Calculations on V2CuAg2F14 [P2_1] with r2SCAN+U+rVV10 yield a calculated minimum direct energy gap of 1.13 eV.
Calculations on ScLuS3 [Fddd] (without spin polarization) with r2SCAN yield a shear modulus of elasticity of 40 GPa and an E of 97 GPa.
Calculations on RhH3 [Immm] (without spin polarization) with r2SCAN yield a volume of 7 Å³/atom.
Calculations on TiFeCs2O4 [I-4] with PBE yield a formation enthalpy of -2.0 eV per atom.
Calculations on FeTi6Sb [P4_2/mnm] with r2SCAN yield a formation enthalpy of -0.2 eV per atom.
Calculations on AlNaK2P2 [Ibam] with r2SCAN+rVV10 yield a magnetization M of 0.0 μB/atom.
With G0W0@HSE06, we obtain for beta-Zn2BaP2 (start: HSE06) a minimum direct G0W0 band gap (HSE06 starting point) of 1.25 eV and a smallest vertical gap relative to the band gap E_g, both from HSE06-based G₀W₀ of 0.42 eV.
Calculations on T2-Al2MgC2 [P-3m1] with HSE06 yield a calculated band gap of 2.5 eV.
With HSE06, we obtain for BeCN2 [Cmc2_1] a calculated band gap of 5.2 eV.
Calculations on AgSc2Li [Fm-3m] with PBE yield a formation enthalpy of -0.1 eV per atom.
With r2SCAN, we obtain for SrFe2O4 [Cmcm] a maximum local magnetic moment of 3.73 μB, a net magnetization of 0.00 T and an energy of the lowest non-ferromagnetic order relative to the ferromagnetic state of -171.2 meV per magnetic atom.
Calculations on RuRb2Br6 [I4/mmm] with r2SCAN yield a calculated density of 4.30 g/cc, a ΔE vs. competing phases of -56 meV per atom and a cohesion energy of 2.93 eV per atom.